Computed values

Formula & Space group & Case & Theory & Remark & Result & lab value \\
\hline
NiFe(10-10) surface & R-3m & 5.1 Å film & EAM (force field) & - & E_surf 1.83 J/m2 & - \\
IrMn(110) surface & P4/mmm & 9.2 Å film & DFT-LDA & doubtful & WF 5.27 eV & - \\
CdHgSTe & P3m1 & - & DFT (PBEsol) & - & unit cell dimension a 4.373 angstrom; length of lattice vector c 7.179 angstrom; calculated density 6.601 g/cm³; average nearest-neighbor distance 2.605 angstrom; minimum atomic pair distance r_min 2.515 angstrom & - \\
Mg3MnO4 & C2/m & - & revPBE+U & - & largest atomic spin magnetic moment 4.633 Bohr magnetons & - \\
vacancy-ordered double perovskite Cs2SnCl6 & Fm-3m & (111) surface, 18.6 Å film & revTPSS & - & IP 6.87 eV & - \\
CoNiB2(010) surface & Amm2 & 8.8 Å film & DFT (PBE) & - & average nearest-neighbor distance 1.922 angstrom; slab thickness d between the centres of the outermost atoms 7.223 angstrom; minimum atomic pair distance r_min 1.730 angstrom & - \\
HfMoN2(11-20) surface & P-6m2 & 7.4 Å film & DFT (r2SCAN) & - & density of states within about 0.2 eV of the Fermi energy 0.647 states/eV per atom & - \\
B2 nickel monoaluminide(110) surface & - & 6.0 Å film & SevenNet-l3i5 (machine-learned potential) & - & E_surf 1.52 J/m2 & - \\
zinc-blende cadmium telluride(110) surface & F-43m & 14.0 Å film & DFT (PBE) & - & average nearest-neighbor distance 2.828 angstrom; slab thickness d between the centres of the outermost atoms 12.16 angstrom; minimum atomic pair distance r_min 2.808 angstrom & - \\
MgMnSeTe & Pm & point defect Bi_Mn, 1 in 8 & RPBE & doubtful: the moment doesn't fit the electron count, so bands are partly filled on this k-mesh & total spin magnetic moment of the cell 5.298 Bohr magnetons; largest atomic spin magnetic moment 4.516 Bohr magnetons & - \\
Ge2CO2 & I-4m2 & 2D form, 5 layers & HSE06@PBE & - & calculated bandgap energy 2.80 eV & - \\
w-indium nitride & - & point defect Sn_In, 5.56% Sn & DFT (PBE) & - & unit cell dimension a 3.574 angstrom; length of lattice vector c 5.789 angstrom; average nearest-neighbor distance at the 4-coordinate dopant site 2.113 angstrom; change in average atomic volume 0.284 % & - \\
AgCuIn4(100) surface & I422 & 6.9 Å film & vdW-DF-cx & doubtful: it includes the strain energy of another functional's geometry & E_surf 0.79 J/m2 & - \\
willemite-II silicon nitride & - & neutral point defect v_N, 28-atom cell, Si-rich & rSCAN & doubtful: it includes the strain energy of another functional's geometry & defect formation energy 3.85 eV & - \\
TiPdGe & P-62m & - & revTPSS & doubtful: it includes the strain energy of another functional's geometry & E_f -0.78 eV/atom & - \\
TiS & P63/mmc & (10-10) surface, 11.0 Å film & DFT (PBE) & - & density of states within about 0.2 eV of the Fermi energy 0.814 states/eV per atom & - \\
GeS (germanium monosulfide) & R3m & - & DFT (PBEsol) & - & calculated bandgap energy 0.22 eV & GeS (phase not stated): band gap = 1.65 eV (direct) \\
sperrylite (platinum diarsenide) & - & - & PET-OMat-S (machine-learned potential) & - & polycrystalline longitudinal sound velocity 4.863 km/s; polycrystalline shear wave velocity 2.750 km/s; elastic Debye temperature θD 343.9 K & Debye temperature = 325 K (approximate) \\
ordered Zr0.5Ti0.5H & Pmmm & neutral point defect v_Zr, 32-atom cell & DFT (PBEsol) & - & density of states within about 0.4 eV of the Fermi energy 0.619 states/eV per atom & - \\
HfTaB2(110) surface & P4/mmm & 7.0 Å film & DFT (PBEsol) & - & WF 5.04 eV & - \\
Cd2Zn2S3Te(11-20) surface & P3m1 & 6.1 Å film & DFT (PBEsol) & - & electron affinity 3.78 eV & - \\
Li2GeO3 (lithium metagermanate) & Cmc21 & (100) slab, 14.4 Å film & HSE06@PBE & - & electron affinity 1.98 eV & - \\
LiAgCl2 & R3m & - & DFT (PBEsol) & - & unit cell dimension a 3.989 angstrom; length of lattice vector c 19.77 angstrom & - \\
Fe2CoPd & P4/mmm & - & DFT (PBEsol) & - & bulk modulus K 203 GPa & - \\
ordered AlP0.4As0.6 & Cm & - & DFT (PBE) & - & harmonic mean of the directional hole effective masses 0.287 mₑ & - \\
Al3Ga5N8 & I-4m2 & - & DFT (r2SCAN) & - & volume 11.0 Å³/atom & - \\
Sn2GeSeTe2 & P3m1 & - & DFT (PBEsol) & - & elastic stiffness c33 54.95 GPa; elastic stiffness c44 40.89 GPa; isotropic Poisson ratio (VRH) 0.229; polycrystalline longitudinal sound velocity 3.578 km/s; polycrystalline shear wave velocity 2.122 km/s; elastic Debye temperature θD 231.1 K & - \\
LiGaGe(11-20) surface & P63mc & 4.2 Å film & DFT (PBEsol) & - & IP 3.68 eV & - \\
TiNbN2(001) surface & I41/amd & 4.3 Å film & DFT (r2SCAN) & - & E_surf 1.41 J/m2 & - \\
TaNSe & P4/nmm & - & PET-OMat-S (machine-learned potential) & - & elastic stiffness c44 62.74 GPa; isotropic Poisson ratio (VRH) 0.317; polycrystalline longitudinal sound velocity 4.931 km/s; polycrystalline shear wave velocity 2.551 km/s; elastic Debye temperature θD 351.4 K & - \\
SrHfP2 & R-3m & Eu substituting for Sr, 1 in 7 & DFT (r2SCAN) & - & density of states within about 0.4 eV of the Fermi energy 0.252 states/eV per atom; spin polarisation near the Fermi level 51.14 %; total spin magnetic moment of the cell 6.786 Bohr magnetons; largest atomic spin magnetic moment 6.659 Bohr magnetons & - \\
SrTiO3 (strontium titanate) & P4mm & neutral point defect v_O (4-fold site), 40-atom cell & DFT (PBE) & - & mean radial displacement of the defect's first coordination shell (positive outward) 0.180 angstrom; largest atomic shift in the host crystal 0.201 angstrom & - \\